Calculated properties

CuCaO2 [P4/mmm, #123], strained +5.4% in shear between [001] and [100] by rMS-RPBEl => mean density of states in a window of roughly ±0.2 eV centred on EF 0.176 states/eV per atom, mean magnitude of the group velocity on the Fermi surface 6.796 10⁵ m/s, energy difference ΔE with respect to the unstrained lattice 3.922 meV atom⁻¹, τ 1.997 GPa
Co6MnV [P-6m2, #187] by r2SCAN-L => mean density of states in a window of roughly ±0.2 eV centred on EF 1.284 states/eV per atom
AlMo2Ti3 [P4/mmm, #123] by optB88-vdW => mean density of states in a window of roughly ±0.2 eV centred on EF 1.048 states/eV per atom
VTiS3Se [Pm, #6] by BEEF-vdW => mean density of states in a window of roughly ±0.2 eV centred on EF 0.472 states/eV per atom, degree of spin polarisation around EF 73.22 %, largest single-site spin moment (m_max) 1.037 Bohr magnetons
SnW3Ta2 [Cmmm, #65] by BEEF-vdW => mean density of states in a window of roughly ±0.2 eV centred on EF 0.619 states/eV per atom
Pt2Au4Ca [I4/mmm, #139] by r2SCAN => mean density of states in a window of roughly ±0.2 eV centred on EF 0.385 states/eV per atom
Au3Ag2MgSr [C2, #5], cell parameters taken from CaMgAg2Au3 by HSE12s => mean density of states in a window of roughly ±0.2 eV centred on EF 0.323 states/eV per atom
ordered MnSe0.5Te0.5 [Pmmn, #59], +3% equibiaxial strain in (001), other strain components zero by r2SCAN (remark: not the ground state) => mean density of states in a window of roughly ±0.2 eV centred on EF 0.091 states/eV per atom, degree of spin polarisation around EF 92.61 %, largest single-site spin moment (m_max) 4.533 Bohr magnetons, energy difference ΔE with respect to the unstrained lattice 16.79 meV atom⁻¹, average of the two in-plane principal stresses (tension taken as positive) 3.835 GPa
ordered WSe0.5Te1.5 [Pm, #6], (001) in-plane biaxial strain of +0.75% by rev-vdW-DF2 => mean density of states in a window of roughly ±0.2 eV centred on EF 0.235 states/eV per atom, energy difference ΔE with respect to the unstrained lattice 1.369 meV atom⁻¹, average of the two in-plane principal stresses (tension taken as positive) 1.210 GPa
CuCd5 [Pmmm, #47] by r2SCAN => mean density of states in a window of roughly ±0.2 eV centred on EF 0.273 states/eV per atom, energy per atom referenced to the P4/mmm structure -10.52 meV atom⁻¹
Ta5TiGe3 [R3, #146], +1.6% equibiaxial strain in (0001), other strain components zero by HSE06 => mean density of states in a window of roughly ±0.2 eV centred on EF 0.343 states/eV per atom, energy difference ΔE with respect to the unstrained lattice 9.315 meV atom⁻¹, average of the two in-plane principal stresses (tension taken as positive) 4.951 GPa
CoNiGa2 [Pm] by PBEsol => mean density of states in a window of roughly ±0.2 eV centred on EF 0.502 states/eV per atom, mean magnitude of the group velocity on the Fermi surface 4.117 10⁵ m/s
Ti4MoN5 [I4/mmm, #139] by PBEsol => mean density of states in a window of roughly ±0.2 eV centred on EF 0.429 states/eV per atom, isotropic shear modulus μ (Hill approximation) 168.9 GPa, Young's modulus E in the Hill approximation 429.6 GPa, C11 554.0 GPa, C12 266.3 GPa, C13 129.5 GPa
beta-Cr2N [P-31m] by TASK => mean density of states in a window of roughly ±0.2 eV centred on EF 0.971 states/eV per atom
BiSnAu2In [C2/m, #12] by TM => mean density of states in a window of roughly ±0.2 eV centred on EF 0.407 states/eV per atom
MoNb2Te6 [C2/m, #12] by LDA (remark: doubtful) => mean density of states in a window of roughly ±0.2 eV centred on EF 0.351 states/eV per atom